Computed values

Measurements on CuCr2Se4 (spinel, Fd-3m) find an ordered moment of 2.8079 μB (for Cr, 4.2 K, B site). Within DFT (PBEsol), CuCr2Se4 (#141) is found to have a DOS within ~0.4 eV of E_F of 0.343 states/eV per atom, a spin polarization around the Fermi energy of 66.95 % and a largest on-site spin moment of 2.617 Bohr magnetons.
Within PBE+D3(BJ), neutral Se(S) (site 3 of 7) in Mo3VS7Se (#8) (24 atoms per supercell) is found to have a DOS within ~0.4 eV of E_F of 0.258 states/eV per atom.